La$_{2}$Ni$_{2}$Pd (space group P4/mbm, no. 127) / DFT (r2SCAN) / formation enthalpy -0.41 eV atom⁻¹
Fe$_{3}$GaAs (space group P$\bar{6}$m2, no. 187) / DFT (r2SCAN) / free-carrier plasma energy without interband screening 4.25 eV / minimum unscreened ħω_p over polarizations 4.16 eV / lowest plasmon frequency 18.52 eV / quasi-static Q$_{LSPR}$ (−ε$_{1}$/ε$_{2}$) at 633 nm 0.00 / solar-weighted absorptance of an optically thick sample 45 % / visible transmittance T$_{vis}$ at a film thickness of 10 nm 24 %
SrGa2Bi (space group P21/m) / r2SCAN+rVV10 / average Bader volume per Sr atom 20.4 Å³ / average Bader volume per Ga atom 22.1 Å³ / average Bader volume per Bi atom 41.3 Å³
KMo$_{3}$S$_{3}$ (space group P6$_{3}$/m, no. 176) / r2SCAN+rVV10 / DOS at the Fermi level 0.007 per eV per atom
Y$_{4}$AlTe$_{3}$ (space group Cmmm, no. 65) / r2SCAN+rVV10 / L* (CIELAB colour) 63 / a* value 1 / CIE b* 5 / colour coordinate C* (CIELAB) 5
VMnRu$_{2}$ (space group Fm$\bar{3}$m, no. 225) / r2SCAN + SOC / spin part of the magnetisation 0.89 T
V$_{4}$OF$_{11}$ (space group P1, no. 1) / r2SCAN+U / average QTAIM charge of V 2.20 e / average QTAIM charge of O -0.90 e / average QTAIM charge of F -0.72 e
Ti2GaSb3 (space group P-4m2) / DFT (r2SCAN) / minimum Ga–Sb interatomic distance 2.70 Å / minimum Ti–Ga interatomic distance 2.88 Å / minimum Ti–Sb interatomic distance 2.88 Å
ZrNiP (space group P$\bar{6}$m2, no. 187) / DFT (r2SCAN) / resistivity–mean free path product along the worst axis 12.0 ×10⁻¹⁶ Ω m²
VRh$_{2}$Pt$_{3}$ (space group Fddd, no. 70) / DFT (r2SCAN) / average Bader volume per V atom 9.2 Å³ / average Bader volume per Rh atom 14.0 Å³ / average Bader volume per Pt atom 16.4 Å³
Sc$_{2}$RhAu (space group P4/mmm, no. 123) / DFT (r2SCAN) / average volume per atom 18.0 Å³/atom
KSc(SO$_{4}$)$_{2}$ (space group C2/m, no. 12) / r2SCAN + SOC / E$_{g}$ (r2SCAN+SOC) 4.99 eV
Zn$_{2}$OsCl$_{8}$ (space group P$\bar{1}$, no. 2) / r2SCAN+rVV10 / formation enthalpy -1.06 eV atom⁻¹
Y3Ag3Al8 (space group Immm) / DFT (r2SCAN) / stiffness coefficient c$_{11}$ 155 GPa / stiffness coefficient c$_{12}$ 69.7 GPa / stiffness coefficient c$_{13}$ 46.4 GPa / stiffness coefficient c$_{22}$ 129 GPa / stiffness coefficient c$_{23}$ 63.7 GPa / stiffness coefficient c$_{33}$ 153 GPa
La$_{2}$Al$_{4}$O$_{9}$ (space group Pbam, no. 55) / hybrid DFT (HSE06) / theoretical minimum direct band gap 5.35 eV / theoretical fundamental gap including spin–orbit effects 5.30 eV
BiZnCrO$_{5}$ (space group P2$_{1}$/c, no. 14) / r2SCAN+U / electron effective mass 4.90 m_0
Sr$_{2}$NiNpS$_{5}$ (space group Cmc2$_{1}$, no. 36) / hybrid DFT (HSE06) / theoretical minimum direct band gap 1.92 eV
C$_{18}$H$_{36}$N$_{8}$O$_{8}$S$_{2}$ (space group P$\bar{1}$, no. 2) / r2SCAN+rVV10 / bulk modulus B 23 GPa
Ba$_{3}$YPd$_{2}$O$_{9}$ (space group P6$_{3}$/mmc, no. 194) / DFT (r2SCAN) / saturation magnetization 0.053 T / spin polarization ratio at the Fermi level -80 %
AgCuAs2Se4 (space group Fmm2) / r2SCAN+rVV10 / 4p orbital population per As atom (occupied states) 2.9 / 4p orbital population per Se atom (occupied states) 4.4 / centroid of the occupied Se 4p PDOS (E$_{F}$ = 0) -3.66 eV
Sc2PdGe3 (space group Cm) / DFT (r2SCAN) / average volume per atom 17.9 Å³/atom
ScRuAuZn (space group Pmmm, no. 47) / DFT (r2SCAN) / ω$_{p}$ 3.47 eV / √⟨v_F²⟩ 5.80 ×10⁵ m/s / λ × ρ$_{0}$ 25.2 ×10⁻¹⁶ Ω m² / lowest free-carrier plasma energy 3.00 eV / largest principal value of ω$_{p}$ 3.85 eV / figure of merit ρλ along the optimal transport axis 21.0 ×10⁻¹⁶ Ω m²
K$_{2}$TiTeS$_{2}$ (space group Cmcm, no. 63) / r2SCAN+rVV10 / formation enthalpy -1.47 eV atom⁻¹
Fr2CuMnS4 (space group Fddd) / r2SCAN+rVV10 shifted to the HSE06 gap / n$_{a}$(589 nm) 1.98 / refractive index for 589 nm light polarised parallel to the b-axis 2.27 / refractive index along the c axis at 589 nm 2.34
CrI$_{3}$ (space group R$\bar{3}$, no. 148) / r2SCAN+U+rVV10 / shear modulus 11.2 GPa / Young's modulus E 27.6 GPa / Poisson's ratio 0.24 / density 5.23 g/cm^3 / modulus of hydrostatic compression 16.1 GPa / universal anisotropy index A^U 1.8; vs observed: CrI3 (hexagonal): density 5.32 g/cm³
Sr$_{3}$CaNi (space group Pm$\bar{3}$m, no. 221) / DFT (r2SCAN) / ω$_{p}$ 3.00 eV / √⟨v_F²⟩ 4.62 ×10⁵ m/s / λ × ρ$_{0}$ 27.1 ×10⁻¹⁶ Ω m²
CaMgNi2In4 (space group Amm2) / DFT (r2SCAN) (remark: metallic, and in good metals electrons carry most of the heat) / K/G 2.16 / longitudinal acoustic velocity 4.19 km s⁻¹ / speed of sound (transverse waves) 2.24 km s⁻¹ / average sound velocity 2.50 km s⁻¹ / Debye temperature θ$_{D}$ 274 K / theoretical minimum κ$_{L}$ 0.65 W/m·K
KInNbCl$_{6}$ (space group P$\bar{3}$1c, no. 163) / r2SCAN+rVV10 / electron effective mass for density of states calculations 3.4 m_0 / 300 K effective density of conduction-band states N$_{C}$ 1.6e+20 cm^-3 / E(next same-spin CB) − E(lowest CB) 0.00 eV / opposite-spin CB edge relative to the overall CB minimum 0.56 eV / m$_{h}$* 2.9 m_0 / hole DOS effective mass 4.4 m_0
LaSnGe$_{2}$ (space group P4/mmm, no. 123) / DFT (r2SCAN) / bulk modulus B 67 GPa
CrPSe (space group P2$_{1}$3, no. 198) / DFT (r2SCAN) / saturation magnetization 0.65 T
Ca3Ag3Au (space group R-3) / DFT (r2SCAN) / average volume per atom 24.3 Å³/atom
La$_{2}$BiCuS$_{5}$ (space group Pnma, no. 62) / DFT (r2SCAN) / stiffness coefficient c$_{11}$ 96.6 GPa / stiffness coefficient c$_{12}$ 49.0 GPa / stiffness coefficient c$_{13}$ 52.4 GPa / stiffness coefficient c$_{22}$ 151 GPa / stiffness coefficient c$_{23}$ 57.9 GPa / stiffness coefficient c$_{33}$ 115 GPa